Calculated properties

PBEsol predicts that BaNb₂O₆ (C2/m) has a formation energy of -2.90 eV atom⁻¹.
PET-OMat-S (machine-learned potential) predicts that Cs₂Cu₂SSe (Amm2) has a formation energy of -0.77 eV atom⁻¹.
PBEsol gives Y2Ni2O5 (P42/m) a formation energy of -2.42 eV atom⁻¹.
PET-OMat-S (machine-learned potential) predicts that Cs₂UBr₆ (Fm3̄m) has a formation energy of -1.79 eV atom⁻¹.